1. Al(CH3)2F/Mo(321) adsorption system: rev-vdW-DF2 (remark: this method missed its lab check on binding energies) harmonic free energy of adsorption at 10 Pa (200 °C) -0.97 eV, harmonic free energy of adsorption at 10 Pa (300 °C) -0.68 eV, harmonic free energy of adsorption at 10 Pa (400 °C) -0.39 eV
2. SiHCl3/Ru(0001) adsorption system: rev-vdW-DF2 (remark: this method missed its lab check on binding energies; some starts fell apart, so it may be short-lived) harmonic free energy of adsorption at 10 Pa (200 °C) 0.65 eV, harmonic free energy of adsorption at 10 Pa (300 °C) 0.89 eV, harmonic free energy of adsorption at 10 Pa (400 °C) 1.13 eV
3. CpH adsorbed on Si-terminated tetragonal MoSi2(112): r2SCAN+rVV10//rev-vdW-DF2 (remark: the same calculation in rev-vdW-DF2 missed its lab check on binding energies) harmonic free energy of adsorption at 10 Pa (200 °C) -0.55 eV, harmonic free energy of adsorption at 10 Pa (300 °C) -0.26 eV, harmonic free energy of adsorption at 10 Pa (400 °C) 0.02 eV